Crystal & Symmetry & Case & Theory & Remark & Result \\
\hline
β-trisilicon tetranitride & - & defect pair of C on the Si site and O on the N site (C(Si)–O(N)), charge +1, Cs symmetry, local vibrational mode: the 3rd highest of 3, in a phonon gap & RPBE at r2SCAN's lattice & its lab check passed, but had no case like this; may lie within the host's longitudinal optical band & ν_harm 742 cm⁻¹ \\
diamond cubic elemental silicon & Fd3̄m & defect pair of a N substitutional and a S substitutional (N(Si)–S(Si)), charge +1, C3v symmetry, local vibrational mode: the only one, 2-fold degenerate & PBEsol at r2SCAN's lattice & - & harmonic vibrational frequency (64-site supercell, single k-point) 684 cm⁻¹ \\
HfZrO₄ (hafnium zirconate) & Pc & defect pair of Si on the Hf site and a Zr vacancy (Si(Hf)–V(Zr)), polar orthorhombic phase, Hf and Zr in alternate (001) planes, charge -4, C1 symmetry, local vibrational mode: the 2nd highest of 4, mainly a stretch of O-Si & HSE06 at r2SCAN's lattice & its lab check passed, but had no case like this & ν_harm 905 cm⁻¹ \\
C & Fd-3m & interstitial C next to interstitial H, charge +1, Cs symmetry, local vibrational mode: the highest of 6 found about its light atoms, mainly a stretch of C-H & PBEsol at r2SCAN's lattice & - & ν_harm 3649 cm⁻¹ \\
4H-carborundum & - & defect pair of Al on the Si site and a native C interstitial (Al(Si)–Cᵢ), 4H polytype, charge +1, Cs symmetry, local vibrational mode: the only one, mainly a stretch of C-C & r2SCAN & - & ν_harm 1830 cm⁻¹; vibrational frequency in the harmonic approximation with the defect's C labelled as ¹³C rather than ¹²C 1794 cm⁻¹; wavenumber ν̃ in the harmonic approximation (C-13 replacing one C-12 atom 1.25 Å away from the defect's C) 1795 cm⁻¹ \\
amorphous SiO2 with 4.1 OH per nm² & - & loss peak (mostly the O-H stretch of OH bonded to Si) in the infrared difference spectrum (after less before, reacting groups only, field normal to the surface, 20 cm-1 line width) of the step O-H* + SiMe3Cl → O-SiMe3* + HCl, 1.5 nm² cell & r2SCAN+rVV10 & such values missed their lab check in r2SCAN+rVV10; one small patch, and a learned potential made the glass; the product may have lower forms & ν̃_harm 3849 cm⁻¹ \\
H-covered In0.5Ga0.5P(001)-2×2 & - & band of the rock of PH2 bonded to P (one mode per cell) at the reacting site after the step PH3(g) + H* → PH2* + H2(g) (at a surface P atom; with one H on each dimer), cell area 1.3 nm² & rev-vdW-DF2 & the product may have lower forms & ν̃_harm 715 cm⁻¹ \\
gaseous HfCl2I & - & name: dichloroiodohafnium & ωB97X-D3(BJ) & - & harmonic vibrational frequency of mode 1 of 6 (ascending order) 46 cm⁻¹; harmonic vibrational frequency of mode 2 of 6 (ascending order) 60 cm⁻¹; harmonic vibrational frequency of mode 3 of 6 (ascending order) 83 cm⁻¹; harmonic vibrational frequency of mode 4 of 6 (ascending order) 216 cm⁻¹; harmonic vibrational frequency of mode 5 of 6 (ascending order) 382 cm⁻¹; harmonic vibrational frequency of mode 6 of 6 (ascending order) 394 cm⁻¹ \\
OH-covered monoclinic HfO₂(1̄11) (2.3 terminal OH nm⁻², 2.3 bridging OH nm⁻²) & - & band of the bend of OH bonded to two Hf (the higher in wavenumber of 2 such; 2 modes per cell) at the reacting site before the step O-H* + HfBr4 → O-HfBr3* + HBr, cell area 1.3 nm² & r2SCAN+rVV10 & such values missed their lab check in r2SCAN+rVV10 & harmonic freq. (intensity-weighted avg.) 1084 cm⁻¹; harmonic wavenumber ν̃ of the deuterated analogue (D instead of H) 786 cm⁻¹ \\
gaseous CuFCl & - & name: chlorofluorocopper & ωB97X-D3(BJ) & - & harmonic vibrational frequency of mode 1 of 4 (ascending order) 106 cm⁻¹; harmonic vibrational frequency of mode 2 of 4 (ascending order) 110 cm⁻¹; harmonic vibrational frequency of mode 3 of 4 (ascending order) 418 cm⁻¹; harmonic vibrational frequency of mode 4 of 4 (ascending order) 689 cm⁻¹ \\
alpha-aluminum(III) oxide & - & defect pair of Y on the Al site and H in an interstitial position (Y(Al)–Hᵢ), charge +1, C1 symmetry, local vibrational mode: the 2nd highest of 3, a bend or wag of H across its bond to O & r2SCAN & - & ν_harm 1244 cm⁻¹; harmonic frequency with the defect's H replaced by D 920 cm⁻¹ \\
beta-gallium sesquioxide & - & defect pair of C on the O site and N on the O site (C(O)–N(O)), charge +3, at a 3-fold site of O, C1 symmetry, local vibrational mode: the 2nd highest of 2, mainly a stretch of O-C & r2SCAN & its lab check passed, but had no case like this; the structure may be metastable in r2SCAN & ν_harm 1036 cm⁻¹; harmonic vibrational frequency with the defect's ¹⁴N replaced by ¹⁵N 1034 cm⁻¹; vibrational frequency in the harmonic approximation with the defect's C labelled as ¹³C rather than ¹²C 1009 cm⁻¹; harmonic LVM frequency with one ¹⁶O located 1.37 Å from the defect C replaced by ¹⁸O 1020 cm⁻¹ \\
GaN(0001) with H₂O on one quarter of the topmost Ga atoms and OH on all the others & - & band of the Ga-O stretch of OH2 bonded to Ga (mixed with the torsion of OH bonded to Ga; 3 modes per cell), cell area 1.0 nm² & rev-vdW-DF2 & the slab has an unscreened polarization field & harmonic freq. (intensity-weighted avg.) 470 cm⁻¹ \\
rhombohedral lanthanum aluminium oxide & - & H in an interstitial position (Hᵢ), charge +1, C1 symmetry, local vibrational mode: the highest of 3, mainly a stretch of O-H & PBEsol at r2SCAN's lattice & rough, as the stretch pulls hard on its neighbours & ν_harm 3008 cm⁻¹ \\
TiN(111), with a full layer of NH in the places of the next N & - & band of the bend of NH bonded to three Ti (the 2nd highest in wavenumber of 3 such; 10 modes per cell), cell area 0.9 nm² & r2SCAN+rVV10 & such values missed their lab check in r2SCAN+rVV10; an idealized termination; less sure, as it couples to atoms that were held & harmonic freq. (intensity-weighted avg.) 638 cm⁻¹; harmonic wavenumber ν̃ of the deuterated analogue (D instead of H) 556 cm⁻¹ \\
adsorbate-free Ru(0001) & - & band of the B-Cl stretch of Cl bonded to B and Ru (mixed with the Ru-B stretch of B bonded to two Cl and three Ru; one mode per cell) at the reacting site after the step BCl3 → BCl2* + Cl*, cell area 1.0 nm² & PBEsol & such values missed their lab check in r2SCAN+rVV10; the product may have lower forms & ν̃_harm 600 cm⁻¹ \\